When fluorine on the oxygen site (site 1 of 4) in Sr3Ti2SnO9 (P4/mmm) (sublattice concentration 1/18) is calculated with SevenNet-l3i5 (machine-learned potential), the substitution energy E_sub is -0.53 eV.
When lead on the copper site in CuAl (P-6m2) (sublattice concentration 1/18) is calculated with PW91 (remark: doubtful: it includes the strain energy of another functional's geometry), the substitution energy E_sub is 3.12 eV.
When vanadium on the molybdenum site in TiMo (Pm-3m) (sublattice concentration 1/16) is calculated with DFT (PBEsol), the substitution energy E_sub is 0.22 eV.
When vanadium on the chromium site in chromium disilicide (I4/mmm) (sublattice concentration 1/9) is calculated with SevenNet-l3i5 (machine-learned potential), the substitution energy E_sub is 0.12 eV.
When germanium on the phosphorus site in skutterudite CeOs4P12 (sublattice concentration 1/24) is calculated with DFT-LDA, the substitution energy E_sub is 1.45 eV.
We ran DFT (PBEsol) on arsenic on the oxygen site (site 1 of 3) in tantalum pentoxide (Pbam) (sublattice concentration 1/20) and found that its substitution energy E_sub is 5.55 eV.
When silicon on the phosphorus site (site 4 of 5) in In6P5As (P1) (sublattice concentration 1/10) is calculated with PET-MAD-S 1.6+D3(BJ) (machine-learned potential), the substitution energy E_sub is 1.66 eV.
We ran DFT-LDA on S substituting for N (next to 1 In and 5 Sc) in Sc5InN6 (C2/m) (1 in 12) (remark: doubtful: it includes the strain energy of another functional's geometry) and found that its substitution energy E_sub is 1.42 eV.